| Formula | System | Functional | Remark | Result |
|---|---|---|---|---|
| N-covered W(110) at a coverage of 10.6 N atoms/nm², starting from the clean surface | reaction 1/2 N2(g) → N(surface), 0.85 nm² cell | r²SCAN+rVV10 | this method missed its lab check; a rebuilt layer, which a real surface needn't reach | mean reaction energy (from zero up to this coverage) -1.73 eV; mean reaction energy (from 7.1 per nm² up to this coverage) -1.14 eV |
| N-covered Rh(111) at a coverage of 12.1 N atoms/nm², starting from the clean surface | reaction N(g) → N(surface), 0.75 nm² cell | rev-vdW-DF2//r²SCAN+rVV10 | r2SCAN+rVV10 missed its lab check; a rebuilt layer, which a real surface needn't reach; r2SCAN+rVV10's magnetism here may be an artefact | mean reaction energy (from zero up to this coverage) -4.83 eV |
| NH2/NH3-terminated GaN(0001) (3:1, one ligand on every top Ga) after NH2-to-Cl exchange at 8.6 sites/nm² | reaction NH2(surface) + 1/2 Cl2(g) → Cl(surface) + 1/2 N2(g) + H2(g), 1.05 nm² cell | HSE06//r²SCAN+rVV10 | not checked against measurements; the polar slab has an unscreened field | mean reaction energy (from zero up to this coverage) -0.69 eV |
| restructured clean m-ZrO2(001) after substituting 2 Cl for each of 5.6 O atoms per nm² | reaction O(surface) + Cl2(g) → 2 Cl(surface) + 1/2 O2(g), 1.07 nm² cell | rev-vdW-DF2//r²SCAN+rVV10 | not checked against measurements; a rebuilt layer, which a real surface needn't reach | mean reaction energy (from zero up to this coverage) -0.53 eV |
| rearranged form of fluorinated α-Al2O3(1-102), with terminal F and bridging F, after replacing 0.8 O per nm² by 2 F each | reaction O(surface) + 2 HF(g) → 2 F(surface) + H2O(g), 1.22 nm² cell | r²SCAN+rVV10 | not checked against measurements; a rebuilt layer, which a real surface needn't reach | mean reaction energy (from zero up to this coverage) -1.85 eV |
| α-cristobalite SiO2(101), reconstructed and bearing NH2, with 3.7 HF nm⁻² adsorbed | reaction HF(g) → HF(surface, split or whole), 1.63 nm² cell | HSE06//r²SCAN+rVV10 | not checked against measurements; the surface is metastable, as it has a lower form | mean reaction energy (from zero up to this coverage) -1.07 eV; mean reaction energy (from 2.5 per nm² up to this coverage) -0.95 eV |
| AlN(0001), with three F for every four top Al atoms, after replacing 6.0 N per nm² by 3 F each | reaction N(surface) + 3/2 F2(g) → 3 F(surface) + 1/2 N2(g), 1.00 nm² cell | RPBE//r²SCAN+rVV10 | not checked against measurements; a rebuilt layer, which a real surface needn't reach; the polar slab has an unscreened field | mean reaction energy (from zero up to this coverage) -10.50 eV |
| O-covered Au(111) at a coverage of 10.3 O atoms/nm², starting from the clean surface | reaction H2O(g) → O(surface) + H2(g), 0.87 nm² cell | RPBE//r²SCAN+rVV10 | r2SCAN+rVV10 missed its lab check; a rebuilt layer, which a real surface needn't reach | mean reaction energy (from zero up to this coverage) 2.55 eV |
| initially bare tetragonal SrTiO3(001), SrO-ended, after replacing 0.8 O per nm² by 2 Cl each | reaction O(surface) + Cl2(g) → 2 Cl(surface) + 1/2 O2(g), 1.21 nm² cell | r²SCAN+rVV10 | not checked against measurements | mean reaction energy (from zero up to this coverage) -3.06 eV |
| originally adsorbate-free NiSi(010) (space group setting Pnma, shortest cell edge b) after an uptake of 3.5 O atoms/nm² | reaction O(g) → O(surface), 1.13 nm² cell | RPBE//r²SCAN+rVV10 | not checked against measurements; a rebuilt layer, which a real surface needn't reach; the starting surface has a lower form | mean reaction energy (from zero up to this coverage) -6.15 eV |
| initially bare rutile GeO2(110), after replacing 5.6 O per nm² by S | reaction O(surface) + H2S(g) → S(surface) + H2O(g), 1.07 nm² cell | r²SCAN+rVV10 | not checked against measurements; a rebuilt layer, which a real surface needn't reach; sensitive to the slab's thickness | mean reaction energy (from zero up to this coverage) 0.07 eV; mean reaction energy (from 3.7 per nm² up to this coverage) -0.19 eV |
| Ge(111), with one H on each top Ge atom, after adsorbing 1.6 HCl per nm² | reaction HCl(g) → HCl(surface, split or whole), 1.25 nm² cell | HSE06//r²SCAN+rVV10 | r2SCAN+rVV10 missed its lab check on metals; a rebuilt layer, which a real surface needn't reach | mean reaction energy (from zero up to this coverage) 0.03 eV; mean reaction energy (from 0.8 per nm² up to this coverage) -0.14 eV |
| (100) face of cubic TaN carrying 20.8 adsorbed fluorine atoms per nm², with no adsorbates beforehand | reaction 1/2 F2(g) → F(surface), 0.77 nm² cell | rev-vdW-DF2//r²SCAN+rVV10 | not checked against measurements; a rebuilt layer, which a real surface needn't reach; r2SCAN+rVV10's magnetism here may be an artefact; the slab may be too thin; the starting surface has a lower form | mean reaction energy (from zero up to this coverage) -4.31 eV; mean reaction energy (from 15.6 per nm² up to this coverage) -4.24 eV |
| initially bare Mo(211), after adsorbing 1.0 S per nm² | reaction H2S(g) → S(surface) + H2(g), 0.97 nm² cell | rev-vdW-DF2//r²SCAN+rVV10 | r2SCAN+rVV10 missed its lab check; r2SCAN+rVV10's magnetism here may be an artefact | mean reaction energy (from zero up to this coverage) -2.76 eV |
| I-covered Ru(10-10) at a coverage of 2.2 I atoms/nm², starting from the clean surface | reaction I(g) → I(surface), 0.92 nm² cell | r²SCAN+rVV10 | this method missed its lab check; r2SCAN+rVV10's magnetism here may be an artefact | mean reaction energy (from zero up to this coverage) -3.68 eV |
| F/4H-SiC(11-20) at 29.8 F per nm², starting from the bare surface | reaction F(g) → F(surface), 1.07 nm² cell | RPBE//r²SCAN+rVV10 | r2SCAN+rVV10 missed its lab check on metals; a rebuilt layer, which a real surface needn't reach | mean reaction energy (from zero up to this coverage) -4.48 eV |
| S-covered Ir(100) at a coverage of 10.2 S atoms/nm², starting from the clean surface | reaction 1/2 S2(g) → S(surface), 1.18 nm² cell | RPBE//r²SCAN+rVV10 | r2SCAN+rVV10 missed its lab check | mean reaction energy (from zero up to this coverage) -1.85 eV; mean reaction energy (from 6.8 per nm² up to this coverage) 0.02 eV |
| O/GaAs(110) with 17.7 O atoms nm⁻² adsorbed on the originally clean surface | reaction H2O(g) → O(surface) + H2(g), 1.35 nm² cell | r²SCAN+rVV10 | this method missed its lab check on metals; a rebuilt layer, which a real surface needn't reach | mean reaction energy (from zero up to this coverage) -0.01 eV |
| F-covered Cu(100) at a coverage of 7.9 F atoms/nm², starting from the clean surface | reaction 1/2 F2(g) → F(surface), 1.01 nm² cell | RPBE//r²SCAN+rVV10 | r2SCAN+rVV10 missed its lab check | mean reaction energy (from zero up to this coverage) -2.57 eV; mean reaction energy (from 3.9 per nm² up to this coverage) -2.49 eV |
| F/ZrN(100) with 14.3 F atoms nm⁻² adsorbed on the originally clean surface | reaction HF(g) → F(surface) + 1/2 H2(g), 0.84 nm² cell | r²SCAN+rVV10 | not checked against measurements; a rebuilt layer, which a real surface needn't reach; the slab may be too thin | mean reaction energy (from zero up to this coverage) -1.95 eV |